Computed values

- 2H-WSe2 (P63/mmc) with Br on 1.56% of the Se sites (5.0×10²⁰ cm⁻³), bulk layered crystal, periodic array of neutral dopants, at the undoped r2SCAN+rVV10 lattice, no spin-orbit coupling: TASK on r2SCAN+rVV10 geometries (remark: not checked against measurements; its carriers are neither clearly free nor bound) magnetic moment per dopant atom 0.73 μ_B, magnetisation projected onto the Br atom 0.02 μ_B, contribution of Br's neighbours to the magnetic moment 0.53 μ_B
- interstitial O near the Si(001)/Al2O3 interface, 0.6 Å into the Si from interface 2, the lower (001) face of Si against Al2O3, bonded to 2 Si at charge 0, bonded to 2 Al at charge -2: HSE06 hybrid DFT (remark: one site in one model; not converged with the cell's size; its depth differs with its charge; this method missed its lab check) effective correlation energy U_eff at charge state -1 -1.52 eV
- Hf0.5Zr0.5O2:(La,W) in the polar Pca2₁ phase, on 12.5% and 6.25% of cation sites respectively, σ = 0, Hf13Zr13La4W2O64 SQS (one configuration), homogeneous P reversal through Pbcm, O anions traversing the metal planes: r2SCAN meta-GGA (remark: not checked against measurements) switching barrier E_b 167.0 meV per formula unit, energy of the polarization-reversed state with respect to the starting state, for a fixed dopant arrangement -2.1 meV per formula unit, spontaneous polarisation along c, taken as half the switched charge 77.0 μC/cm²
- amorphous Ga-Zn oxide (Ga:Zn = 2:1), Zn atom (bonded to 4 O; 3.40 Å from the defect) at interstitial H (charge -1; as H on metal; nearest metals Ga at 1.6 Å, Zn at 1.8 Å, Ga at 3.0 Å, Ga at 3.1 Å and Ga at 3.2 Å): LAK on r2SCAN geometries (remark: such values missed their lab check; a learned potential made the glass; usually not the lowest form at this charge; includes a lasting rearrangement of the glass) ⁶⁷Zn NMR quadrupolar coupling parameter C_Q -34.9 MHz
- amorphous In-Ga-Zn oxide (In:Ga:Zn = 1:1:2), O atom (of a hydroxyl; neighbours In at 2.18 Å (which has 6 O), In at 2.19 Å (6 O); H at 0.970 Å; 0.97 Å from the defect) at interstitial H (charge +1; as a hydroxyl; nearest metals In at 2.7 Å, In at 2.8 Å, Zn at 2.9 Å, Zn at 2.9 Å and Ga at 3.1 Å), 1 eV broadening, energy scale calibrated to ZnO's measured peak: LAK with a full core hole on r2SCAN geometries (remark: such values missed their lab check; a learned potential made the glass) O K-edge absorption onset at a cross section of 0.25 Mb 532.87 eV, spectral centroid E_c of the oxygen K-edge absorption in the range 528 to 548 eV 539.07 eV, O K-edge XANES peak energy (peak 1 of 3) 534.6 eV, E_peak (O K-edge XAS, 2nd of 3 peaks) 537.5 eV, energy of the 3rd of 3 absorption maxima at the oxygen K edge 545.5 eV
- diamond-cubic Ge in Fd-3m, Sb on Ge's site next to a vacancy of Ge, at the measured lattice, charge -1, spin 1, about C3v symmetry, nucleus: Ge with 3 Ge at 2.48 to 2.50 Å, with the most spin, mean of 3 alike: DD-PBE0 on HSE06 geometries (remark: the ground state is unsure; probably depends on the cell's size; the isotropic part lacks core polarization) ⁷³Ge isotropic HF parameter a -66.7 MHz, ⁷³Ge axial hyperfine parameter b (defined by A∥ = a + 2b) -3.75 MHz
- β-Ga2O3 in C2/m, tin-zinc pair (SnGa–ZnGa), most stable configuration of each charge state: r2SCAN meta-GGA (remark: the pair may not be bound; not checked against measurements) relaxation volume for q = +2, E_F at the VBM 10.0 Å3, relaxation volume (charge state +2, electron reservoir at the CBM) 24.4 Å3
- gas-phase dissociative ionization e⁻ + AsMe2(OiPr) → AsMe(OiPr)⁺ + CH3 + 2 e⁻: B2GP-PLYP-D3(BJ)//ωB97X-D3(BJ) (remark: not checked against measurements) thermochemical onset at 0 K 9.69 eV